First-principles data

Crystal & Space group & Case & Functional & Remark & Result \\
\hline
KLaSSe & R3m, no. 160 & - & r2SCAN+SOC & doubtful: it includes the strain energy of another functional's geometry & ΔE$_f$ -2.16 eV/atom \\
ordered NiSe$_{0.5}$S$_{1.5}$ & P$\bar{3}$m1, no. 164 & two-dimensional crystal, 2 ML & LDA & - & density of states within about 0.2 eV of the Fermi energy 0.425 states/eV per atom \\
ordered CdS$_{0.5}$Te$_{0.5}$ & R3m, no. 160 & - & SOGGA & - & calculated energy separation between the highest filled and lowest empty states 0.000 eV \\
MgHfAs & Fmmm, no. 69 & - & optB88-vdW & - & density of states within about 0.4 eV of the Fermi energy 0.407 states/eV per atom \\
auricupride (AuCu$_3$) & - & tantalum-on-copper substitution, 1/24 substitution & r2SCAN+SOC & - & substitutional energy 1.00 eV \\
TiNbAu & P4/nmm, no. 129 & - & r2SCAN+SOC & doubtful: it includes the strain energy of another functional's geometry & ΔE$_f$ -0.34 eV/atom \\
Ga3SiCN3 & Pm & - & HSE06 & - & calculated band-gap energy 3.87 eV \\
ordered Hg$_{0.25}$Zn$_{0.75}$Te & Pm, no. 6 & neutral tellurium-site vacancy (site 3 of 4), 32-atom supercell & revPBE0 & - & calculated max. energy gap near E$_F$ 2.321 eV; calculated energy separation between the highest filled and lowest empty states 2.321 eV \\
ordered CdS$_{0.25}$Se$_{0.75}$ & P3m1, no. 156 & gallium-on-cadmium substitution (site 3 of 8), 1/24 substitution & r2SCAN & doubtful & net μ$_{spin}$ per cell 0.334 μB; maximum spin magnetic moment on a single atom 0.074 μB \\
lithium niobite (LiNbO$_2$) & - & calcium-on-niobium substitution, 1/8 substitution & r2SCAN & - & substitutional energy 2.02 eV \\
Zr$_2$RhNiCu$_2$In$_2$ & P$\bar{4}$m2, no. 115 & neutral zirconium-site vacancy, 32-atom supercell, elemental reference states & r2SCAN & - & E$_{form}$ 1.82 eV \\
Mg3RhAl3Si2 & P-62m & (10-10) surface, 11.6 Å film & HISS & doubtful: it includes the strain energy of another functional's geometry & surface energy 1.01 J/m2 \\